With PBE+U, we obtain for orthorhombic RbPdCoF$_5$ (Imma) a formation enthalpy of -2.11 eV per atom.

With PET-OMat-S (machine-learned potential), we obtain for NbRu (P4/mmm) a formation enthalpy of -0.16 eV per atom.

With PET-OMAD-S (machine-learned potential), we obtain for In3B5N8 (P3m1) (remark: doubtful: it includes the strain energy of another functional's geometry) a formation enthalpy of 0.11 eV per atom.

With WC, we obtain for trigonal Mg$_6$S$_5$Se (P3m1) (remark: doubtful: it includes the strain energy of another functional's geometry) a formation enthalpy of -1.40 eV per atom.

With r2SCAN meta-GGA, we obtain for trigonal Ba$_2$NF (P-3m1) a formation enthalpy of -2.00 eV per atom.

Calculations on rhombohedral ordered K$_{0.5}$Li$_{0.5}$NbO$_3$ (R3) with optB88-vdW yield a formation enthalpy of -2.71 eV per atom.

With DFT (PBEsol), we obtain for Sr2HfRuO6 (I4/m) a formation enthalpy of -2.65 eV per atom.

Calculations on rhombohedral Li$_2$Mn$_3$F$_8$ (R-3m) with rev-vdW-DF2 yield a formation enthalpy of -2.50 eV per atom.

Calculations on La2FeTiS6 (Fm-3m) with DFT (PBEsol) yield a formation enthalpy of -1.45 eV per atom.

With MACE-MPA-0 (machine-learned potential), we obtain for cubic TiCoAl$_2$ (Fm-3m) a formation enthalpy of -0.31 eV per atom.

Calculations on trigonal Ni$_2$Si$_3$ (P-3m1) with SevenNet-l3i5 (machine-learned potential) yield a formation enthalpy of -0.33 eV per atom.

Calculations on a sheet of SnSeTe with PET-MAD-S 1.6 (machine-learned potential) yield a formation enthalpy of 0.03 eV per atom.

Calculations on orthorhombic HfTa$_2$VSi$_4$ (Pmm2) with PET-MAD-S 1.6 (machine-learned potential) (remark: doubtful: it relaxed to a cell whose proportions differ from the given one's by over 8%) yield a formation enthalpy of -0.29 eV per atom.

Calculations on SnZnO2 (P4/nmm) with MACE-MPA-0 (machine-learned potential) (remark: doubtful: it includes the strain energy of another functional's geometry) yield a formation enthalpy of -1.31 eV per atom.

Calculations on rhombohedral BiIn$_2$GaO$_6$ (R3) with vdW-DF2 (remark: doubtful: it includes the strain energy of another functional's geometry) yield a formation enthalpy of -1.65 eV per atom.

Calculations on RuRhCo2 (C2/m) with PET-OMat-S (machine-learned potential) yield a formation enthalpy of 0.14 eV per atom.

With rev-vdW-DF2, we obtain for trigonal NbMoS$_3$Se (P3m1) (remark: doubtful: it includes the strain energy of another functional's geometry) a formation enthalpy of -0.99 eV per atom.

Calculations on LaYPt4Ga4 (P4mm) with PET-MAD-S 1.6 (machine-learned potential) yield a formation enthalpy of -1.05 eV per atom.

Calculations on Zr6PdZn (Pm-3) with SevenNet-0 (machine-learned potential) yield a formation enthalpy of -0.19 eV per atom.

Calculations on orthorhombic IrWO$_5$ (Amm2) with r2SCAN meta-GGA yield a formation enthalpy of -1.50 eV per atom.

With DFT (PBEsol), we obtain for Rb4PtPd (R-3m) a formation enthalpy of 0.18 eV per atom.

Calculations on tetragonal ordered CdS$_{0.5}$Se$_{0.5}$ (P4/mmm) with rev-vdW-DF2 yield a formation enthalpy of -0.54 eV per atom.

With DFT (PBEsol), we obtain for rhombohedral ScYN$_2$ (R-3m) a formation enthalpy of -1.94 eV per atom.

With DFT (PBE), we obtain for SnZnPF (P4/mmm) a formation enthalpy of -0.67 eV per atom.